Calculated properties

Formula  Symmetry  Case  Functional  Density of states within about 0.2 eV of the Fermi level [states/eV per atom]
Ti2Nb3CN4  Immm  biaxial ε_∥ = +1.2%, (010) plane  optB88-vdW  0.426